Computed values

the reaction IrCl(CO)3* + B* → Ir(CO)3* + BCl* on Ir(111)
functional: RPBE//rev-vdW-DF2
E_act vs. separately adsorbed reactants: 0.55 eV

the aqueous cleavage of the Ge-Si bond of Ge(OSiH3)2(SiH3)-SiH3 (a cluster model of SiGe under its native oxide) by OH⁻, 3 further explicit waters, etchant at 1 mol/L, an alternative to the lowest path found, associative path
functional: r2SCAN-D4/SMD//B3LYP-D4
remark: this method missed its lab check; ωB97M-V's barriers for Ge and SiGe are far above those from measured etch rates
largest free energy barrier at 25 °C measured from the reactants or any preceding minimum: 68.4 kJ mol⁻¹

step acac → CH3C(O)CC(CH3)O + H with all species adsorbed on molybdenum (110), acac: acetylacetonate
functional: harmonic transition-state theory on optB88-vdW//rev-vdW-DF2
remark: the same calculation in rev-vdW-DF2 missed its lab check on barriers
log10 of the forward rate coefficient in s⁻¹ at 200 °C: 8.1
log10 of the forward rate coefficient in s⁻¹ at 300 °C: 9.0
log10 of the forward rate coefficient in s⁻¹ at 400 °C: 9.6
log10 kb (s⁻¹ per site, unit coverages) at 300 °C: 3.3

gas-phase dissociative ionization e⁻ + BMe(NMe2) → B(NMe2)⁺ + CH3 + 2 e⁻
functional: r2SCAN-D4//ωB97X-D3(BJ)
remark: not checked against measurements
thermochemical onset at 0 K: 11.11 eV

B-tantalum pentoxide, vanadium atom occupying a Ta lattice site
functional: r2SCAN
unpaired-spin count for q = 0: 0.0
unpaired-spin count for q = -1: 1
unpaired-spin count for q = -2: 2
unpaired-spin count for q = -3: 3
V local moment for q = -1 (PAW sphere): 0.97 μ_B
V local moment for q = -2 (PAW sphere): 1.73 μ_B

N/Cu(111) with 1.5 N atoms nm⁻² adsorbed on the originally clean surface, reaction NH3(g) → N(surface) + 3/2 H2(g), lateral cell area of 0.66 nm²
functional: r2SCAN+rVV10
remark: this method missed its lab check
mean energy of reaction for building up this coverage from zero: 2.21 eV

gas-phase bond fission of WH6 yielding WH5 + H
functional: CCSD(T)//ωB97X-D3(BJ)
remark: not checked against measurements
bond strength (BDE, 0 K): 2.76 eV

amorphous SiO2 surface with an OH density of 4.1 nm⁻², reaction Ru(chd)(CO)3 → Ru(chd)(CO)2* + CO (Ru(chd)(CO)3 = tricarbonyl(1,3-cyclohexadiene)ruthenium), lateral cell area: 1.45 nm²
functional: r2SCAN+rVV10
remark: one patch of a glass that a learned potential made; the slab has a lower form
length of the Ru-O bond created by the reaction, measured in the product: 2.40 angstrom